DFT (r2SCAN) predicts that SrRhGa4 (Pmma) has a phonon energy below which half of the resistivity at 77 K lies of 10 meV. DFT (r2SCAN) gives tetragonal Cu₂ZnZrS₄ (No. 121) (remark: signs depend on the cell's orientation) a Pockels coefficient (r41) of -3.60 pm/V and a Pockels coefficient (r63) of -2.90 pm/V. DFT (r2SCAN) predicts that monoclinic Mg₂MnN₂ (No. 12) (temperature: 600 K) has a lattice thermal conductivity within one 100 nm grain (a) of 4.3 W/(m K), a lattice thermal conductivity within one 100 nm grain (b) of 4.9 W/(m K) and a lattice thermal conductivity within one 100 nm grain (c) of 3.3 W/(m K). r2SCAN and r2SCAN+rVV10 gives monoclinic PbC₁₀N₂H₈Br₂ (No. 12) a highest polar longitudinal frequency of 3198 cm-1. hybrid DFT (HSE06) predicts that electrons as charge carriers in cubic NdPdBi (No. 216) has a Seebeck coefficient at 600 K (doping 1e+18 per cm³) of -2 μV/K, a Seebeck coefficient at 600 K (doping 1e+19 per cm³) of -348 μV/K, a Seebeck coefficient at 600 K (doping 1e+20 per cm³) of -246 μV/K and a Seebeck coefficient at 600 K (doping 1e+21 per cm³) of -79 μV/K. PBEsol + SOC gives 1T-IrTe₂ a superconducting temperature at other mu star (0.10) of 3.9 K and a superconducting temperature at other mu star (0.16) of 2.0 K. PBEsol + SOC gives tetragonal Pd₅TlAs (No. 123) a phonon energy below which half of the resistivity at 77 K lies of 11 meV. r2SCAN + SOC predicts that electrons in Ag5(PO4)Se (P4/nmm) (remark: The undoped crystal's own electrons and holes change the coefficient by 10 μV/K or more up to 10¹⁸ per cm³ at 600 K and up to 10¹⁹ at 900 K, and the second set's often at heavier doping and lower temperature too. Those values hang on the gap, and on giving electrons and holes the same relaxation time. r2SCAN usually makes a gap too narrow. HSE06 gives these bands a gap of 1.34 eV) has a Seebeck coefficient at 300 K (doping 1e+18 per cm³) of -335 μV/K, a Seebeck coefficient at 300 K (doping 1e+19 per cm³) of -154 μV/K and a Seebeck coefficient at 300 K (doping 1e+20 per cm³) of -46 μV/K. DFT (r2SCAN) gives monoclinic Ba₂Cu(BO₃)₂ (No. 12) (temperature: 300 K) a lattice thermal conductivity of 3.4 W/(m K), an isotopically pure lattice thermal conductivity of 3.4 W/(m K), a lattice thermal conductivity in 100 nm grains of 2.7 W/(m K), a lattice thermal diffusivity of 1.6 mm²/s, an isochoric heat capacity of 2.12 MJ/(m³ K) and a heat capacity weighted anharmonic linewidth percent of frequency of 2.8. r2SCAN + SOC gives tetragonal PrBi₂O₄Br (No. 123) a undoped conductivity over relaxation time (900 K) of 0.0010 ×10¹⁸ per Ω m s. r2SCAN+U gives cubic LaCu₃Co₄O₁₂ (No. 204) (remark: without LO-TO splitting) a top optical phonon of 677 cm-1. r2SCAN + SOC gives free holes in monoclinic HfSn₂F₈ (No. 12) a highest power factor over relaxation time (300 K) of 7.5 ×10¹⁰ W/(m K² s), a highest power factor over relaxation time (600 K) of 19 ×10¹⁰ W/(m K² s) and a highest power factor over relaxation time (900 K) of 23 ×10¹⁰ W/(m K² s).